Calculated properties

formula & case & method & breaking Ru–O bond length [angstrom] & breaking-bond Ru-O MBO & breaking H–I bond length [angstrom] & breaking-bond H-I MBO & bond-forming Ru···I distance [angstrom] & Ru–I Mayer bond order (forming bond) \\
\hline
transition state of the gas-phase protolysis Ru(acac)2(CO)2 + HI → Ru(acac)I(CO)2 + Hacac & singlet path; Hacac: acetylacetone (enol), acac: acetylacetonate & ωB97X-V & 2.16 & 0.41 & 2.27 & 0.24 & 3.46 & 0.31 \\